Compound & Space group & Case & Method & Remark & Work function Φ [eV] \\
\hline
AlSc & Pm$\bar{3}$m, #221 & freestanding NW (wire axis ∥ [111], D = 0.77 nm), Al$_7$Sc$_7$ per period, 14 atoms in total & PBEsol on rescaled r2SCAN geometries & this method missed its lab check on elements' work functions; partly reconstructed from the ideal cut & 3.58 \\